[MS-B86bl] MoFe₄ in I4/m (remark: doubtful: it includes the strain energy of another functional's geometry): formation energy = 0.0 eV per atom